Calculated properties

Mg3HgSe4 (P-43m) by r²SCAN+rVV10 -> constant-volume specific heat capacity at 298 K 0.315 kJ/(kg K)
BiIn2SbO8 (Cmmm) by DFT-r2SCAN -> constant-volume specific heat capacity at 298 K 0.333 kJ/(kg K)
CaFeTeO6 (P-31c) by r²SCAN+U (remark: Force constants that were fitted to randomly displaced supercells do give a clearly imaginary mode, which these waves may have missed) -> constant-volume specific heat capacity at 298 K 0.522 kJ/(kg K)
CaCuF4 (I4/mcm) by DFT-r2SCAN -> constant-volume specific heat capacity at 298 K 0.712 kJ/(kg K)